| Formula | Space group | Method | Mode-averaged longitudinal polar-optical phonon energy [meV] |
|---|---|---|---|
| B2 Ca1 O6 Si1 | R-3 | r2SCAN | 85 |
| O5 V2 | Fdd2 | r2SCAN | 99 |